Q: What does MACE-MPA-0 (machine-learned potential) give for Cd2ZnS2Se in I-4m2?
A: The E_f is -0.67 eV per atom.

Q: What does DFT (PBEsol) give for a (11-20)-oriented trigonal Hg1 Mg1 Te3 Zn1 surface in P3m1 (film 4.5 angstroms in thickness)?
A: The ionization potential is 5.41 eV.

Task: estimate the DFT (PBEsol) result for a (100)-oriented orthorhombic monostrontium ruthenate surface in Pnma (film 8.2 angstroms in thickness).
Answer: mean nearest-neighbour distance 2.027 Å, separation of the film's two opposite outermost atomic planes 7.543 Å and minimum atomic pair distance r_min 1.845 Å

Task: estimate the DFT (PBE) result for a (11-20)-oriented rhombohedral silver chromium disulfide surface in R3m (film 7.1 angstroms in thickness).
Answer: ionization potential 4.93 eV

Task: estimate the DFT (PBEsol) result for Mg2Sc in P63/mmc.
Answer: density of states N(E) averaged over approximately EF ± 0.2 eV 1.104 states/eV per atom

Task: estimate the rev-vdW-DF2 result for Bi substituting for Mo (next to 6 Se) in MoSeTe in P-6m2 (1 in 8).
Answer: a-axis lattice constant 3.536 Å, c 13.25 Å, average bond length at the dopant site (6 nearest neighbors) 2.805 Å and relative change in mean atomic volume 4.847 %

Task: estimate the PET-OMat-S (machine-learned potential) result for a (11-20)-oriented rhombohedral sodium niobium oxide surface in R3c (film 8.1 angstroms in thickness).
Answer: γ_surf 0.82 J/m2

Q: What does HSE06@PBE give for a (001)-oriented rutile stannic oxide surface in P4_2/mnm (film 4.8 angstroms in thickness)?
A: The ionization potential is 7.62 eV.
Experimentally, SnO2 (P42/mnm) has an ionisation energy of 7.9 eV (valence band maximum relative to vacuum).

Task: estimate the PET-OMat-S (machine-learned potential) result for Ge2BiSb3Te2Se6 in Cm.
Answer: mean atomic volume 30.4 Å³ per atom

Task: estimate the DFT (PBEsol) result for Cu-site Pb (Pb_Cu) in rhombohedral Cu3 In1 O2 in R-3m (16.7% Pb doping).
Answer: a-axis lattice constant 5.894 Å, c 9.620 Å, average bond length at the dopant site (2 nearest neighbors) 2.760 Å and relative change in mean atomic volume 4.625 %

Q: What does HSE06@PBE give for the (11-20) surface of wurtzite AlSb in P63mc (10.9 Å film)?
A: The CBM depth below vacuum is 3.60 eV.
As measured, AlSb (F-43m) has an electron affinity of 3.64 eV.

Task: estimate the r2SCAN meta-GGA result for trigonal C1 Hf1 N1 W1 in P3m1.
Answer: density of states N(E) averaged over approximately EF ± 0.4 eV 0.371 states/eV per atom

Q: What does DFT (PBEsol) give for a neutral O self-interstitial (O_i) in monoclinic O4 Si1 Sn1 in P2_1 (relative to the pure elements, supercell of 24 atoms) (remark: doubtful: it includes the strain energy of another functional's geometry)?
A: The formation energy is 1.16 eV.

Task: estimate the r2SCAN meta-GGA result for Te-site Sb (Sb_Te) (next to 3 Hg and 1 Mg) in rhombohedral Hg1 Mg1 Se1 Te1 in R3m (1 of 8 replaced).
Answer: substitution energy E_sub 1.08 eV

Q: What does DFT (PBE) give for trigonal Ge3 O8 Si1 in P3m1 (remark: doubtful: the cell and its end members may not have kept one structure)?
A: The ΔE_mix vs. P63/mmc SiO2 and P63/mmc GeO2 is 11.34 meV atom⁻¹.

Task: estimate the PBE+D3(BJ) result for rhombohedral S1 Se1 Zr1 in R3m.
Answer: a-axis lattice constant 3.589 Å, c 18.37 Å, ρ 4.916 g/cm3, mean nearest-neighbour distance 2.610 Å and mean interlayer distance 6.122 Å

Task: estimate the DFT (PBEsol) result for cubic germanium(IV) nitride in I-43d.
Answer: calculated largest energy gap near the Fermi level 1.883 eV and calculated energy gap between occupied and unoccupied states 1.883 eV

Task: estimate the DFT (PBE) result for a neutral missing P atom (v_P) in monoclinic Li1 P1 Se2 in Cc ((100) biaxial strain ε = +2.4% (indexed on the ordered crystal's axes), 32 atoms per cell) (remark: doubtful).
Answer: total spin moment per cell 0.334 μB and largest local spin magnetic moment μ_spin 0.066 μB

Q: What does r2SCAN meta-GGA give for a (11-20)-oriented rhombohedral C2 Ge3 Si3 Sn2 surface in R3m (film 3.7 angstroms in thickness)?
A: The CBM depth below vacuum is 4.40 eV.

Q: What does DFT-LDA give for AuTe2I in Pmma (remark: doubtful: it includes the strain energy of another functional's geometry)?
A: The E_f is -0.15 eV per atom.

Task: estimate the PET-OMAD-S (machine-learned potential) result for orthorhombic N5 Nb3 in Cmcm.
Answer: E_f -0.99 eV per atom

Task: estimate the SevenNet-l3i5+D3(BJ) (machine-learned potential) result for a neutral missing Al atom (v_Al) (site 4 of 4) in monoclinic Al2 Ga1 N3 in Cm (relative to the pure elements, supercell of 36 atoms).
Answer: formation energy 9.82 eV

Task: estimate the r2SCAN meta-GGA result for a (010)-oriented orthorhombic silicon dioxide surface in Pna2_1 (film 14.2 angstroms in thickness).
Answer: ionization potential 8.26 eV
In experiments on SiO2 (amorphous), the ionisation energy is 9.4 eV.

Task: estimate the optB88-vdW result for HfTiN2Br2 in P21/m (remark: doubtful).
Answer: electron effective mass 0.52 m0